First-principles data

crystal & space group & system & theory & remark & result \\
\hline
MgGa$_2$GeN$_4$ & I$\bar{4}$2m, no. 121 & at 600 K & r²SCAN & - & 50% thermal conductivity accumulation frequency at 100 nm grain size 126 cm⁻¹; 90% thermal conductivity accumulation frequency at 100 nm grain size 236 cm⁻¹ \\
C14H16N14Zn & C2/m & electrons & r2SCAN with spin–orbit coupling & - & thermopower at 900 K for a doping level of 1e+18 cm⁻³ -709 μV K⁻¹; thermopower at 900 K for a doping level of 1e+19 cm⁻³ -511 μV K⁻¹; thermopower at 900 K for a doping level of 1e+20 cm⁻³ -313 μV K⁻¹; thermopower at 900 K for a doping level of 1e+21 cm⁻³ -119 μV K⁻¹ \\
CaMg$_2$MoN$_4$ & Pmn2$_1$, no. 31 & - & r²SCAN & - & largest ω$_{LO}$ among the polar modes 901 cm⁻¹ \\
Sr3YCr2O8 & P1 & - & r2SCAN+U and HSE06 & signs depend on the cell's orientation & piezoelectric strain constant d21 0.9 pC/N; piezoelectric strain constant d22 -3.0 pC/N; piezoelectric strain constant d23 0.4 pC/N; piezoelectric strain constant d24 1.9 pC/N; piezoelectric strain constant d25 -0.7 pC/N; piezoelectric strain constant d26 -1.0 pC/N \\
Ti3Mn2Pt & P4/mmm & - & PBEsol with spin–orbit coupling & - & free-carrier plasma frequency 3.1 eV; r.m.s. band velocity at the Fermi level 0.33 ×10⁶ m/s; Allen–Dynes logarithmically averaged phonon energy 21 meV; α²F(ω)/ω-weighted RMS phonon energy 25 meV; electron-phonon coupling constant λ times mean square phonon energy 180 meV²; median phonon energy weighted by α²F(ω)/ω 25 meV \\
BaMnP2S8 & P-3 & at 300 K & r²SCAN & - & median mean free path (MFP) of heat-conducting phonons 9.8 nm; v$_{median}$ of heat-carrying phonons 2.2 km/s; median heat-carrier lifetime 4.4 ps \\
Nb$_3$AsTe$_3$ & P6$_3$/m, no. 176 & - & r²SCAN & - & rms vibrational amplitude of niobium along a single axis at T = 298 K 0.072 Å; rms vibrational amplitude of arsenic along a single axis at T = 298 K 0.067 Å; rms vibrational amplitude of tellurium along a single axis at T = 298 K 0.077 Å \\
rorisite (CaClF) & P4/nmm, no. 129 & at 600 K & r²SCAN & - & median group velocity of heat-carrying phonons along the direction of highest thermal conductivity 2.2 km/s; median heat-carrier lifetime in the most thermally conductive direction 0.74 ps \\
Ag$_2$BeSiS$_4$ & I$\bar{4}$, no. 82 & at 300 K & r²SCAN & - & 50% thermal conductivity accumulation frequency at 100 nm grain size 49 cm⁻¹; 90% thermal conductivity accumulation frequency at 100 nm grain size 238 cm⁻¹ \\
Tb7CoI12 & R-3 & at 300 K & r2SCAN+rVV10 & - & force from third-order IFCs as % of that from second-order IFCs at classical thermal displacements 20; four-phonon percentage of the total scattering rate of heat-carrying phonons 7; Wigner coherence term as a percentage of total κ$_L$ 11 \\
CsH$_2$AsO$_4$ & Fdd2, no. 43 & - & r²SCAN & - & average on-site force constant of Cs 32 N/m; average on-site force constant of H 174 N/m; average on-site force constant of As 813 N/m; average on-site force constant of O 312 N/m \\
BiRhTiO$_6$ & P312, no. 149 & at 300 K & r²SCAN & - & median mean free path (MFP) of heat-conducting phonons 34 nm; v$_{median}$ of heat-carrying phonons 2.8 km/s; median heat-carrier lifetime 11 ps \\